DFT results

- spinel CoCr2O4 [Fd-3m], transition: Curie: HSE06 fit to orders Curie-Weiss temperature from HSE06 energy mapping -288 K [observed: Curie-Weiss temperature -650 K (spinel)]
- Cu5FeSc6O13 [P-6m2], transition: Néel: HSE06 fit to orders Curie-Weiss temperature from HSE06 energy mapping -1403 K
- triclinic FeVO3 [#2], transition: Néel: HSE06 fit to orders Curie-Weiss temperature from HSE06 energy mapping -799 K
- tetragonal iron(II) oxide [#131], transition: Néel: HSE06 fit to orders Curie-Weiss temperature from HSE06 energy mapping -405 K [observed: FeO (Fm-3m): Curie-Weiss temperature -570 K (fcc magnetic ion lattice)]
- cubic MnMo2O4 [#227], transition: Néel: HSE06 fit to orders Curie-Weiss temperature from HSE06 energy mapping -1040 K
- orthorhombic molybdenum trifluoride [#63], transition: Néel: HSE06 fit to orders Curie-Weiss temperature from HSE06 energy mapping -164 K
- monoclinic Li3MgNi3RuO8 [#3], transition: Néel: HSE06 fit to orders Curie-Weiss temperature from HSE06 energy mapping -123 K
- triclinic Ca5MgFe4(CO2)2(CO3)12 [#2], transition: either: HSE06 fit to orders Curie-Weiss temperature from HSE06 energy mapping -56 K
- monoclinic Nb2V4O9 [#9], transition: either: HSE06 fit to orders Curie-Weiss temperature from HSE06 energy mapping -1835 K
- monoclinic tungsten pentoxide [#8], transition: Néel: HSE06 fit to orders Curie-Weiss temperature from HSE06 energy mapping -510 K
- TaMoO4 [P-421m], transition: Néel: HSE06 fit to orders Curie-Weiss temperature from HSE06 energy mapping -136 K
- LiMo2O4 [Imma], transition: Néel: HSE06 fit to orders Curie-Weiss temperature from HSE06 energy mapping -1186 K
- ScTiOsO6 [P312], transition: Néel: HSE06 fit to orders Curie-Weiss temperature from HSE06 energy mapping -84 K
- Fe2Ga2VO8 [Cm], transition: Néel: HSE06 fit to orders Curie-Weiss temperature from HSE06 energy mapping -726 K
- orthorhombic NiRuTaO6 [#65], transition: either: HSE06 fit to orders Curie-Weiss temperature from HSE06 energy mapping -416 K
- cubic CsLaFe12O20 [#196], transition: Néel: HSE06 fit to orders Curie-Weiss temperature from HSE06 energy mapping -1470 K